First-principles data

Formula; Symmetry; Case; Functional; Remark; Result
HfP2O6F2; P-3m1; sheet, 1 layer; rVV10; -; calculated E_g (direct) 4.811 eV
ilmenite SnZnO3; -; sodium dopant on a zinc site, substituted fraction x = 1/8; SevenNet-0+D3(BJ) (machine-learned potential); -; energy of substitution 0.28 eV
Sn2Pb3S2Te3; No. 8; -; rev-vdW-DF2; doubtful: it includes the strain energy of another functional's geometry; E_form -0.45 eV atom⁻¹
Ga2AgAsSe2; No. 119; -; PBEsol; without LO-TO splitting; highest optical phonon frequency at Γ 265 cm^-1
Mg3Se2S; Pm; -; AM05; doubtful: it includes the strain energy of another functional's geometry; energy relative to the composition-weighted average of MgSe and MgS in their R3m forms 6.193 meV per atom
calcium oxide CaO2; No. 71; (001) slab, 9.1 Å thick film; HSEsol; -; calculated band gap E_g 3.96 eV
rock-salt SnSe; Fm-3m; W substituting for Sn, 1 in 16; PBEsol; doubtful; energy of substitution 3.25 eV
intermetallic Ca2PtAl3; No. 166; -; optB86b-vdW; -; mean density of states in a window of roughly ±0.4 eV centred on E_F 0.466 states/eV per atom